DD-r²SCANH run on ZrPb2O2Se2 in No. 139, +3% strain along the [110] axis, no transverse cell relaxation finished: theoretical smallest direct gap = 2.523 eV